Calculated properties

Calculations on rock-salt YN with r2SCAN yield a strongest infrared line of 192 cm⁻¹, a strength of the strongest infrared line of 4450 km/mol per formula unit, a strength per volume of all the infrared lines of 151.68 km/mol per Å³, a share of the strongest infrared line in the strength of all of 100 % and a highest vibration at Γ, without the longitudinal shift of 192 cm⁻¹.

Calculations on NbTaAg₂O₆ (R3, rhombohedral) with r2SCAN yield a strongest infrared line of 170 cm⁻¹, a strength of the strongest infrared line of 6018 km/mol per formula unit, a strength per volume of all the infrared lines of 157.40 km/mol per Å³, a share of the strongest infrared line in the strength of all of 31 % and a highest vibration at Γ, without the longitudinal shift of 908 cm⁻¹.

Calculations on SrMgBiH (P4/nmm) with r2SCAN (remark: with a line 100% as strong at 701 cm⁻¹) yield a strongest infrared line of 762 cm⁻¹.

Calculations on Li₉O₄ (P3̄1m, trigonal) with r2SCAN yield a strongest infrared line of 443 cm⁻¹, a strength of the strongest infrared line of 3119 km/mol per formula unit, a strength per volume of all the infrared lines of 51.68 km/mol per Å³, a share of the strongest infrared line in the strength of all of 54 % and a highest vibration at Γ, without the longitudinal shift of 661 cm⁻¹.

Calculations on BaSrMg2Zn2P4 (P-3m1) with r²SCAN+rVV10 (remark: with a line 85% as strong at 336 cm⁻¹) yield a strongest infrared line of 220 cm⁻¹.

Calculations on Be3I4Br2 (Pna21) with r²SCAN+D3 yield a strongest infrared line of 400 cm⁻¹, a strength of the strongest infrared line of 1512 km/mol per formula unit, a strength per volume of all the infrared lines of 10.27 km/mol per Å³, a share of the strongest infrared line in the strength of all of 50 % and a highest vibration at Γ, without the longitudinal shift of 550 cm⁻¹.

With r2SCAN, we obtain for MnSiP₅ (Cm, monoclinic) a strongest infrared line of 345 cm⁻¹, a strength of the strongest infrared line of 1499 km/mol per formula unit, a strength per volume of all the infrared lines of 38.37 km/mol per Å³, a share of the strongest infrared line in the strength of all of 37 % and a highest vibration at Γ, without the longitudinal shift of 531 cm⁻¹.

With r²SCAN+U, we obtain for VB2O4 (C2/c) a strongest infrared line of 1007 cm⁻¹, a strength of the strongest infrared line of 1860 km/mol per formula unit, a strength per volume of all the infrared lines of 110.81 km/mol per Å³, a share of the strongest infrared line in the strength of all of 30 % and a highest vibration at Γ, without the longitudinal shift of 1130 cm⁻¹.

With PBEsol, we obtain for ZnYCsS₃ (Cmcm, orthorhombic) a strongest infrared line of 196 cm⁻¹, a strength of the strongest infrared line of 820 km/mol per formula unit, a strength per volume of all the infrared lines of 12.51 km/mol per Å³, a share of the strongest infrared line in the strength of all of 42 % and a highest vibration at Γ, without the longitudinal shift of 318 cm⁻¹.

Calculations on KH (P6₃/mmc, hexagonal) with r2SCAN yield a strongest infrared line of 480 cm⁻¹, a strength of the strongest infrared line of 1807 km/mol per formula unit, a strength per volume of all the infrared lines of 61.21 km/mol per Å³, a share of the strongest infrared line in the strength of all of 66 % and a highest vibration at Γ, without the longitudinal shift of 834 cm⁻¹.

Calculations on Mg₃CuO₄ (I4/mmm, tetragonal) with r²SCAN+U+rVV10 yield a strongest infrared line of 428 cm⁻¹, a strength of the strongest infrared line of 2179 km/mol per formula unit, a strength per volume of all the infrared lines of 65.61 km/mol per Å³, a share of the strongest infrared line in the strength of all of 45 % and a highest vibration at Γ, without the longitudinal shift of 545 cm⁻¹.

Calculations on TaAg₃S₄ (Pmn2₁, orthorhombic) with r²SCAN+rVV10 (remark: with a line 86% as strong at 387 cm⁻¹) yield a strongest infrared line of 401 cm⁻¹.

With r2SCAN, we obtain for Suzuki-type Li6MgCl8 (Fm-3m) a strongest infrared line of 186 cm⁻¹, a strength of the strongest infrared line of 2856 km/mol per formula unit, a strength per volume of all the infrared lines of 17.85 km/mol per Å³, a share of the strongest infrared line in the strength of all of 59 % and a highest vibration at Γ, without the longitudinal shift of 399 cm⁻¹.